Computed values

O-terminated TiN(111) (1 ML of O on the sites of the next N layer, with H on one third of the O atoms), surface O atom (bonded to 3 Ti, and to Hf of the adsorbate; level with the adsorbate-free surface's top heavy atom) beside the adsorbed product of the step O-H* + Hf(NMe2)4 → O-Hf(NMe2)3* + HNMe2, surface coverage 1.08 nm⁻² by r²SCAN+rVV10 (remark: an idealized termination; the product may have lower forms) -> bond distance R(O–Ti) 2.11 angstrom, d(O–Hf_ads) 2.08 angstrom